Computed values

Ce4LiGe4 [Pnma] | DFT-r2SCAN | electronic density of states at the Fermi level N(E_F): 0.40 per eV per atom
MoNb2B6 [P6/mmm] | DFT-r2SCAN | CIELAB lightness: 87 | a* coordinate in CIELAB color space: -2 | CIE 1976 b* coordinate: 1 | CIELAB chroma C*: 3